DFT results

transition-state theory on rev-vdW-DF2//r2SCAN+rVV10 gives MoO2Cl2 adsorbed on a full inhibitor layer of tris(dimethylamino)(methyl)silane (bound by SiMe(NMe2)3 + H* → SiC5H15N2* + C2H7N; 1.4 per nm²), less one molecule per cell, on amorphous SiO2 with 4.1 OH/nm² (1.45 nm² cell) (remark: not checked against measurements; one patch of a glass that a learned potential made; the slab has a lower form; with estimated vibrations) a log10 of the rate constant of molecular desorption in s⁻¹ (250 °C) of 11.9.